Calculated properties

[r2SCAN on PBEsol geometries] orthorhombic PtSi (space group Pnma), disorder due to antisite defects, LRO parameter 0.76, ordered = 1, random = 0 (remark: the perfect host distorts too; the lattice partly rebuilt itself on relaxing; a cell changed shape, which a film might not allow): density of states at the Fermi level = 0.25 states/(eV atom), energy above the perfect crystal = 0.168 eV/atom
[RPBE on rescaled r2SCAN geometries] cubic Cu (space group Fm-3m), substrate-free layer, 4.05 nm thick, parallel to the (110) plane, 32-atomic-layer-thick film: density of states at the Fermi level = 0.308 states/(eV atom)
[r2SCAN meta-GGA] cubic CoSi (space group P213), freestanding NW (wire axis ∥ [110], D = 0.81 nm), modeled as a periodic Co15Si15 cell of 30 atoms (remark: magnetic here, unlike the bulk, perhaps spuriously): density of states at the Fermi level = 0.361 states/(eV atom)
[PBEsol on rescaled r2SCAN geometries] orthorhombic NiSi (space group Pnma), substrate-free layer, 2.34 nm thick, parallel to the (010) plane, 14-atomic-layer-thick film: density of states at the Fermi level = 0.283 states/(eV atom)
[RPBE on rescaled r2SCAN geometries] tetragonal WSi2 (space group I4/mmm), freestanding NW (wire axis ∥ [100], D = 1.06 nm), modeled as a periodic W7Si14 cell of 21 atoms (remark: functionals differ widely on its moments; its moments gain little, and may vanish with more k-points): density of states at the Fermi level = 0.777 states/(eV atom)
[r2SCAN on PBEsol geometries] tetragonal W2N (space group I41/amd), randomly located tungsten vacancy defects (V_W), W-site fraction 18%, overall site fraction 12.0/100: density of states at the Fermi level = 0.39 states/(eV atom)
[PBEsol on rescaled r2SCAN geometries] tetragonal NbP (space group I41md), freestanding NW (wire axis ∥ [110], D = 0.93 nm), modeled as a periodic Nb10P10 cell of 20 atoms (remark: partly reconstructed from the ideal cut; functionals differ widely on its moments): density of states at the Fermi level = 0.791 states/(eV atom)
[RPBE on rescaled r2SCAN geometries] tetragonal TaAs (space group I41md), freestanding NW (wire axis ∥ [110], D = 0.8 nm), modeled as a periodic Ta7As7 cell of 14 atoms (remark: partly reconstructed from the ideal cut): density of states at the Fermi level = 0.184 states/(eV atom)
[RPBE on rescaled r2SCAN geometries] orthorhombic Ru2Si (space group Pnma), freestanding NW (wire axis ∥ [100], D = 0.43 nm), modeled as a periodic Ru4Si2 cell of 6 atoms: density of states at the Fermi level = 0.887 states/(eV atom)
[r2SCAN on PBEsol geometries] cubic Ir (space group Fm-3m), phosphorus atoms randomly occupying iridium lattice sites, defect-to-lattice-site ratio 12.0:100 (remark: many defects may have changed form on relaxing; not fully relaxed): density of states at the Fermi level = 0.81 states/(eV atom)
[DFT (PBEsol)] monoclinic AlCu (space group C2/m), aluminum atoms randomly occupying copper lattice sites, Cu-site fraction 6%, overall site fraction 3.0/100: density of states at the Fermi level = 0.24 states/(eV atom)
[DFT (PBEsol)] orthorhombic TiSi2 (space group Fddd), randomly located hydrogen interstitial defects (H_i), defect-to-lattice-site ratio 2.9:100: density of states at the Fermi level = 0.35 states/(eV atom)
[DFT (PBEsol)] W (space group Im-3m), randomly placed interstitial B atoms, 3.0 per 100 lattice sites: density of states at the Fermi level = 0.49 states/(eV atom)
[LDA on PBEsol geometries] tetragonal NbAl3 (space group I4/mmm), aluminum atoms randomly occupying niobium lattice sites, D0_22 phase, defects on 25% of Nb sites, or 6.2 per 100 total sites: density of states at the Fermi level = 0.29 states/(eV atom)
[RPBE on rescaled r2SCAN geometries] Mo (space group Im-3m), free-standing 1.12 nm thick (110) film, 5 atomic layers, with 7.1 Cl atoms/nm² adsorbed in an ordered layer on the top face: density of states at the Fermi level (per atom of the conductor) = 0.685 states/(eV atom)
[PBEsol + non-self-consistent spin-orbit coupling on rescaled r2SCAN geometries] cubic Ta (space group Im-3m), freestanding NW (wire axis ∥ [110], D = 0.83 nm), 14 atoms per unit cell (remark: functionals differ widely on its moments): density of states at the Fermi level = 1.31 states/(eV atom)
[r2SCAN meta-GGA] cubic AlIr (space group Pm-3m), substrate-free layer, 1.91 nm thick, parallel to the (110) plane, 9-atomic-layer-thick film: density of states at the Fermi level = 0.203 states/(eV atom)
[r2SCAN on PBEsol geometries] NiAl (space group Pm-3m), randomly placed interstitial C atoms, 6.1 per 100 lattice sites, begun on the site that a DFT search chose (remark: the interstitials may not be on their most stable site; many interstitials left their starting site; a cell changed shape, which a film might not allow; not fully relaxed): density of states at the Fermi level = 0.35 states/(eV atom)
[LDA on PBEsol geometries] orthorhombic ZrSi2 (space group Cmcm), randomly located silicon vacancy defects (V_Si), Si-site fraction 18%, overall site fraction 11.8/100: density of states at the Fermi level = 0.44 states/(eV atom)
[r2SCAN on PBEsol geometries] trigonal Ta2N (space group P-3m1), oxygen atoms randomly occupying nitrogen lattice sites, N-site fraction 36%, overall site fraction 12.1/100 (remark: a cell changed shape, which a film might not allow): density of states at the Fermi level = 0.40 states/(eV atom)
[PBEsol on rescaled r2SCAN geometries] tetragonal MoSi2 (space group I4/mmm), substrate-free layer, 1.81 nm thick, parallel to the (110) plane, 8 layers of atoms, upper face decorated with ordered nitrogen adatoms at an areal density of 5.6 nm⁻²: density of states at the Fermi level (per atom of the conductor) = 0.284 states/(eV atom)
[DFT (PBEsol)] trigonal Al3Ni2 (space group P-3m1), randomly located oxygen interstitial defects (O_i), 12.0 for every 100 sites of the host lattice, starting from the site picked by a density functional theory search (remark: the interstitials may not be on their most stable site; many interstitials left their starting site; not fully relaxed): density of states at the Fermi level = 0.26 states/(eV atom)
[r2SCAN meta-GGA] CuAl2 (space group I4/mcm), free-standing 1.13 nm thick (110) film, 11 atomic layers, both faces Al-terminated and cut 0.77 Å above the next Cu layer: density of states at the Fermi level = 0.332 states/(eV atom)
[DFT (PBEsol)] hexagonal Pd2Si (space group P-62m), silicon atoms randomly occupying palladium lattice sites, Pd-site fraction 5%, overall site fraction 3.2/100 (remark: a cell changed shape, which a film might not allow): density of states at the Fermi level = 0.19 states/(eV atom)
[PBEsol on rescaled r2SCAN geometries] NiSi2 (space group Fm-3m), free-standing 0.81 nm diameter [110] nanowire, 15 atoms per repeat, as Ni5Si10 (remark: run without spin, though it may be magnetic): density of states at the Fermi level = 0.717 states/(eV atom)
[r2SCAN meta-GGA] Rh (space group Fm-3m), free-standing 1.76 nm thick (111) film, 8 atomic layers, with 8 N atoms/nm² adsorbed in an ordered layer on the top face (remark: magnetic here, unlike the bulk, perhaps spuriously; functionals differ widely on its moments; the adsorbed layer is unstable against desorbing as molecules): density of states at the Fermi level (per atom of the conductor) = 1.31 states/(eV atom)
[PBEsol + non-self-consistent spin-orbit coupling on rescaled r2SCAN geometries] cubic AlRh (space group Pm-3m), freestanding NW (wire axis ∥ [100], D = 0.58 nm), modeled as a periodic Al3Rh3 cell of 6 atoms: density of states at the Fermi level = 0.642 states/(eV atom)
[RPBE on rescaled r2SCAN geometries] cubic Al (space group Fm-3m), freestanding NW (wire axis ∥ [100], D = 2.35 nm), 109 atoms per unit cell: density of states at the Fermi level = 0.457 states/(eV atom)
[RPBE on rescaled PBEsol geometries] cubic AlCo (space group Pm-3m), substrate-free layer, 1 nm thick, parallel to the (110) plane, 5-atomic-layer-thick film: density of states at the Fermi level = 0.672 states/(eV atom)
[DFT (PBEsol)] cubic CoSi2 (space group Fm-3m), randomly located oxygen interstitial defects (O_i), defect-to-lattice-site ratio 2.9:100: density of states at the Fermi level = 0.30 states/(eV atom)
[r2SCAN on PBEsol geometries] amorphous phase of TiSi, formed by rapid cooling of the melt (remark: a learned potential made the glass): density of states at the Fermi level = 0.58 states/(eV atom), energy above the Pnma crystal = 0.287 eV/atom
[r2SCAN on PBEsol geometries] cubic TiN (space group Fm-3m), carbon atoms randomly occupying nitrogen lattice sites, N-site fraction 12%, overall site fraction 5.8/100: density of states at the Fermi level = 0.37 states/(eV atom)